## Sn-doped polar orthorhombic HfO2 (Pca2₁) with Sn on 6.25% of cation sites, Hf30Sn2O64 SQS (one configuration), (001) film strained biaxially by -2%, collective polarization reversal with role reversal of polar and spacer layers
DFT-LDA results
remark: the same calculation in r2SCAN+rVV10 missed its lab check; real films switch at far lower fields
intrinsic Ec from the steepest slope of the path (forward): 19.5 MV/cm
backward-switching intrinsic Ec, from the steepest gradient of the energy–polarization path: 19.5 MV/cm

## polar orthorhombic (Pca21) Hf0.5Zr0.5O2 with Ba on 3.12% of the cation sites and compensating vacancies on 1.56% of the O sites, (111) film at -3% biaxial strain, one quasi-random Zr16Hf15BaO63 cell, uniform polarization reversal with oxygen crossing the cation planes, through Pbcm
r2SCAN meta-GGA results
remark: the same calculation in r2SCAN+rVV10 missed its lab check; real films switch at far lower fields
intrinsic Ec from the steepest slope of the path (forward): 15.6 MV/cm
backward-switching intrinsic Ec, from the steepest gradient of the energy–polarization path: 17.5 MV/cm

## Mg/Si co-substituted wurtzite Al0.67Sc0.33N with cation-site fractions of 4.17% Mg and 4.17% Si, zero pressure, single Al28Sc16Si2Mg2N48 SQS realization, uniform (no nucleation or domain walls) switching through the layered hexagonal structure
GGA-PBEsol results
remark: the same calculation in r2SCAN+rVV10 missed its lab check; real films switch at far lower fields
intrinsic Ec from the steepest slope of the path (forward): 8.5 MV/cm
backward-switching intrinsic Ec, from the steepest gradient of the energy–polarization path: 8.8 MV/cm

## polar orthorhombic (Pca21) HfO2 with S on 6.25% of the anion sites, Hf32O60S4 simulation cell under stress-free conditions, homogeneous 180° switching through the Pbcm structure with oxygen crossing the metal-atom planes
r2SCAN meta-GGA results
remark: the same calculation in r2SCAN+rVV10 missed its lab check; real films switch at far lower fields
intrinsic Ec from the steepest slope of the path (forward): 12.7 MV/cm
backward-switching intrinsic Ec, from the steepest gradient of the energy–polarization path: 12.7 MV/cm